{"compound": "rhombohedral CdSnS₂", "space_group": "No. 160", "system": "+0.75% strain applied along the [11̄00] axis", "method": "LDA", "remark": "doubtful", "conduction-band effective mass [m_0]": 0.34}